Simulation summary

Task: estimate the DFT-r2SCAN result for Ta2NbCr (P4/mmm).
Answer: optical reflectivity R at 450 nm 53 %, optical reflectivity R at 550 nm 53 %, optical reflectivity R at 633 nm 56 % and optical reflectivity R at 650 nm 57 %

Q: What does DFT-r2SCAN give for Lu3Ni6Si2 (Im-3m)?
A: The occupation n_5d per Lu atom is 2.3, the occupied Lu 5d band centre relative to E_F is -2.80 eV, the occupation n_4f per Lu atom is 14, the occupied Lu 4f band centre relative to E_F is -4.57 eV, the occupation n_3d per Ni atom is 8.9 and the occupied Ni 3d band centre relative to E_F is -2.26 eV.

Q: What does r²SCAN+rVV10 shifted to the HSE06 gap give for C16H24CoN2O14S2 (P-1)?
A: The calculated absorption onset relative to the band gap is 0.69 eV, the threshold energy for direct absorption of 10 per micrometer is 3.24 eV, the direct contribution to the absorption coefficient at 589 nm is 0.00 per μm and the ideal solar conversion efficiency of a 0.5 micron thick PV cell without phonon-assisted absorption is 4.3 %.

Q: What does r²SCAN+rVV10 give for C6H4N6O8Pb3 (C2/c)?
A: The shear modulus is 11.9 GPa, the Young's modulus is 32.2 GPa, the Poisson ratio (ν) is 0.35, the theoretical density is 5.08 g/cc, the bulk modulus is 32.0 GPa and the universal anisotropy is 2.9.

Q: What does DFT-r2SCAN give for PuNbO6 (R-3)?
A: The in-plane (ab) electron effective mass is 1.3 mₑ and the electron effective mass along the c axis is 1.1 mₑ.

Q: What does DFT-r2SCAN give for MgPt3B (R-3m)?
A: The heat of formation is -0.61 eV atom⁻¹.

Task: estimate the r²SCAN+rVV10 result for C15H13N5O2 (Pc).
Answer: b-axis hole mass m_h,b 2.0 mₑ and hole effective mass along a 6.9 mₑ

Task: estimate the DFT-r2SCAN result for Ca8Pd2Cu (Cm).
Answer: density of electronic states at ε_F 0.64 per eV per atom

Task: estimate the r²SCAN+rVV10 result for SrMgSnBr6 (P42nm).
Answer: EFG V_zz (Sr) -1.40 ×10²¹ V/m², η of the EFG at Sr 0.76, Sr quadrupolar coupling constant C_Q (absolute value) 10.3 MHz, maximum strontium nuclear quadrupole resonance (NQR) frequency 1.64 MHz, EFG V_zz (Mg) 0.30 ×10²¹ V/m² and η of the EFG at Mg 0.81

Q: What does DFT-r2SCAN give for Co2AuSn4 (R-3m)?
A: The ε_1 at 633 nm is 6.0 and the imaginary relative permittivity (2nk) at 633 nm is 21.

Q: What does DFT-r2SCAN give for CrCo3 (Pmmn)?
A: The ħω_p is 4.14 eV, the √⟨v_F²⟩ is 3.18 ×10⁵ m/s, the electrical resistivity times electron MFP is 10.3 ×10⁻¹⁶ Ω m², the ħω_p,min is 3.60 eV, the largest intraband plasma frequency is 4.60 eV and the ρ × λ (best axis) is 8.94 ×10⁻¹⁶ Ω m².

Task: estimate the DFT-r2SCAN result for CuAg2Au9 (P4/mmm).
Answer: ε_1 at 633 nm -11 and imaginary relative permittivity (2nk) at 633 nm 2.7

Task: estimate the DFT-r2SCAN result for CrNi9Si2 (P4/mmm).
Answer: unscreened free-carrier plasma energy ħω_p 2.33 eV, smallest principal value of unscreened ħω_p 2.01 eV, position of the lowest plasmon resonance 19.40 eV, −Re(ε)/Im(ε) at a wavelength of 633 nm 0.40, percentage of solar radiation absorbed by an opaque slab 34 % and visible transmittance T_vis at a film thickness of 10 nm 17 %

Q: What does DFT-r2SCAN give for TaNb2Ru (P4/mmm)?
A: The width of the energy range where the principal components of Re ε differ in sign is 0.00 eV and the average interband dielectric loss factor ε″ over the 800–2500 nm band is 56.

Task: estimate the DFT-r2SCAN result for HfPd6Cu (P4/mmm).
Answer: ε_2^inter(0.5 eV) 47, ε_2^inter(0.75 eV) 41, ε_2^inter(1 eV) 44, ε_2^inter(1.25 eV) 23, ε_2^inter(1.5 eV) 17 and ε_2^inter(2 eV) 20

Task: estimate the DFT-r2SCAN result for Zr2MnZn (P4/mmm).
Answer: density of electronic states at ε_F 0.92 per eV per atom

Task: estimate the r²SCAN+rVV10 result for CrTa2Se6 (C2/m).
Answer: mean Bader atomic volume of chromium 10.3 Å³, mean Bader atomic volume of tantalum 13.3 Å³ and mean Bader atomic volume of selenium 27.9 Å³

Task: estimate the DFT-r2SCAN result for Mn3Ni12In (P4/mmm).
Answer: ħω_p 4.44 eV, √⟨v_F²⟩ 4.27 ×10⁵ m/s, electrical resistivity times electron MFP 12.6 ×10⁻¹⁶ Ω m², ħω_p,min 3.88 eV, largest intraband plasma frequency 4.70 eV and ρ × λ (best axis) 10.8 ×10⁻¹⁶ Ω m²

Task: estimate the r²SCAN+rVV10 result for C9H7CrNO3 (P-1).
Answer: average N Bader charge -1.28 e, average H Bader charge 0.21 e, average Cr Bader charge 1.19 e, average C Bader charge 0.27 e and average O Bader charge -1.25 e

Task: estimate the DFT-r2SCAN result for LaMgPtAl (C2/m).
Answer: heat of formation -0.86 eV atom⁻¹

Task: estimate the r²SCAN+U result for SnMoF5 (C2/c).
Answer: ⟨μ_spin(Mo)⟩ including induced moments 3 μ_B

Q: What does DFT-r2SCAN give for Ba5Sn2Bi (I4/mcm)?
A: The occupation n_5p per Ba atom is 6.0, the occupied Ba 5p band centre relative to E_F is -14.57 eV, the occupation n_5s per Sn atom is 1.7, the occupied Sn 5s band centre relative to E_F is -6.89 eV, the occupation n_5p per Sn atom is 4.0 and the occupied Sn 5p band centre relative to E_F is -1.49 eV.

Task: estimate the DFT-r2SCAN result for Eu3Rh4Al12 (P63/mmc).
Answer: mean Bader atomic volume of europium 18.9 Å³, mean Bader atomic volume of rhodium 33.1 Å³ and mean Bader atomic volume of aluminum 11.4 Å³

Q: What does DFT-r2SCAN give for La8Sn5Te (I-4)?
A: The resistivity × MFP, worst axis is 56.4 ×10⁻¹⁶ Ω m² and the spin polarization P of the electric current is 71 %.